DFT results

* MgIrSi2 (Cmcm, orthorhombic), 193Ir Mössbauer spectrum: r²SCAN Ir quadrupole splitting -1.80 mm/s, principal EFG component V_zz at the Ir site -11.6 ×10²¹ V/m², η of the EFG at Ir 0.08
* Y6NiBr10 (P-1, triclinic): HSE06 + SOC intrinsic S(900 K) along the σ_max axis -257 uV/K, intrinsic Seebeck coefficient along the second most conductive axis at 900 K -387 uV/K
* rhombohedral LaAlO3 (R-3c), Sr on La's site next to a vacancy of Al: HSE06 (remark: a level of Sr_La–v_Al may be missing; shallow levels aren't counted) lowest stable charge state q_min -4 e
* Bi3AsSe3 (P21/m, monoclinic), holes: r2SCAN + SOC (remark: The undoped crystal's own electrons and holes change the coefficient by 10 μV/K or more up to 10¹⁹ per cm³ at 300 K, up to 10²⁰ at 600 K and up to 10²⁰ at 900 K, and the second set's often at heavier doping and lower temperature too. Those values, of which some even have their sign reversed, hang on the gap, and on giving electrons and holes the same relaxation time. r2SCAN usually makes a gap too narrow. HSE06 gives these bands a gap of 0.04 eV) largest ratio of power factor to scattering time at 300 K 11 ×10¹⁰ W/(m K² s), largest ratio of power factor to scattering time at 600 K 35 ×10¹⁰ W/(m K² s), largest ratio of power factor to scattering time at 900 K 57 ×10¹⁰ W/(m K² s)
* TlDyS2 (R-3m), electrons: HSE06 S (900 K, doping 1e+18 cm⁻³) -737 uV/K, S (900 K, doping 1e+19 cm⁻³) -539 uV/K, S (900 K, doping 1e+20 cm⁻³) -342 uV/K, S (900 K, doping 1e+21 cm⁻³) -165 uV/K
* V2IrSi2 (P4/mbm, tetragonal), 193Ir Mössbauer spectrum: r²SCAN Ir quadrupole splitting 1.19 mm/s, principal EFG component V_zz at the Ir site 7.71 ×10²¹ V/m², η of the EFG at Ir 0.00
* orthorhombic LaLuO3(100)/tetragonal Pb2ZrTiO6(100) [perovskite (110)] interface: r2SCAN+rVV10 with HSE06 band edges hole barrier from LaLuO3 into Pb2ZrTiO6 -0.70 eV, electron barrier from Pb2ZrTiO6 into LaLuO3 2.68 eV
* Ti2AuSi2 (P4/mbm): r²SCAN Au NQCC (absolute value) 57.7 MHz, highest zero-field quadrupole resonance frequency of the Au nuclei 28.9 MHz, η of the EFG at Si 0.18
* cubic SrTiO3 (Pm-3m, cubic), Al_{Ti} defect, in the growth that favours it most: r2SCAN with HSE06 band edges (remark: further charges may be stable; The perfect crystal gains by a distortion that a defect or a carrier set off in another calculation, so it is probably unstable at 0 K, and these numbers are for the undistorted form) energy of defect formation with the Fermi level at the gap centre -0.10 eV
* ZrCuAu2Zn2 (P-3m1), 197Au Mössbauer spectrum: r²SCAN Au quadrupole splitting 1.85 mm/s, principal EFG component V_zz at the Au site 17.4 ×10²¹ V/m², η of the EFG at Au 0.00
* Cu2InAlTe4 (I-4, tetragonal): r2SCAN+rVV10 and r2SCAN m_pol (holes) 0.51 mₑ
* K2AuOH (P21/m, monoclinic), 197Au Mössbauer spectrum: r²SCAN Au quadrupole splitting -0.62 mm/s, principal EFG component V_zz at the Au site -5.65 ×10²¹ V/m², η of the EFG at Au 0.51
* Fe5Al4Si (P4/mmm, tetragonal): r²SCAN average QTAIM charge of Fe -1.18 e, average QTAIM charge of Al 1.37 e, average QTAIM charge of Si 0.45 e
* low-temperature monoclinic BaBiO3 (P21/c): HSE06 + SOC intrinsic S(300 K) along the σ_max axis -402 uV/K, intrinsic Seebeck coefficient along the second most conductive axis at 300 K -2 uV/K, intrinsic Seebeck coefficient along the second most conductive axis at 600 K -10 uV/K
* Ga2BiAs (I-42d, tetragonal): r2SCAN+rVV10 Bi NQCC (absolute value) 17.5 MHz, highest zero-field quadrupole resonance frequency of the Bi nuclei 2.92 MHz, principal EFG component V_zz at the As site 1.14 ×10²¹ V/m², As NQCC (absolute value) 8.57 MHz, highest zero-field quadrupole resonance frequency of the As nuclei 4.29 MHz
* YAgO2 (P63/mmc, hexagonal), conduction electrons: r2SCAN + SOC S (300 K, doping 1e+21 cm⁻³) -27 uV/K
* TeSe (P1), Te vacancy, site 1a at 0 0 0: HSE06 (remark: further charges may be stable) ε(+2/0) − E_v 0.22 eV, E_c − ε(+2/0) 0.80 eV, ε(0/−1) − E_v 0.23 eV, E_c − ε(0/−1) 0.78 eV, ε(−1/−2) − E_v 0.28 eV, E_c − ε(−1/−2) 0.74 eV
* tetragonal BaTe3(001)/tetragonal Bi2OS2(001) interface: r2SCAN+rVV10 with HSE06 band edges hole barrier from BaTe3 into Bi2OS2 -0.86 eV, electron barrier from Bi2OS2 into BaTe3 -0.15 eV
* Bi3AsTe6 (R3m, rhombohedral): HSE06 + SOC ratio of c-axis electrical conductivity to relaxation time at 300 K without doping 0.16 ×10¹⁸ per Ω m s, ratio of c-axis electrical conductivity to relaxation time at 600 K without doping 0.66 ×10¹⁸ per Ω m s, ratio of c-axis electrical conductivity to relaxation time at 900 K without doping 1.4 ×10¹⁸ per Ω m s
* Zr4PtGa (P4/mcc, tetragonal): r²SCAN shortest Ga–Ga distance 2.72 Å, shortest Pt–Pt distance 2.72 Å, shortest Zr–Pt bond length 2.86 Å
* chalcopyrite InGaAs2: r2SCAN+rVV10 and r2SCAN m_pol (holes) 0.41 mₑ
* TiV3O8 (P1, triclinic): r2SCAN+U rms atomic displacement of titanium per Cartesian direction at 0 K 0.037 Å, rms atomic displacement of vanadium per Cartesian direction at 0 K 0.037 Å, rms atomic displacement of oxygen per Cartesian direction at 0 K 0.056 Å
* Co3Ni2Pt2 (C2/m, monoclinic): r²SCAN η of the EFG at Ni 0.78, principal EFG component V_zz at the Pt site -3.25 ×10²¹ V/m², η of the EFG at Pt 0.80
* CrRh4AuGa2 (P4/mmm, tetragonal), 197Au Mössbauer spectrum: r²SCAN Au quadrupole splitting -0.73 mm/s, principal EFG component V_zz at the Au site -6.91 ×10²¹ V/m², η of the EFG at Au 0.00